At the EAM (force field) level, NiPtCo$_6$Fe$_6$ [P4mm, #99] ([100] axis strained uniaxially by -1.5%) shows an average volume per atom of 11 Å³/atom.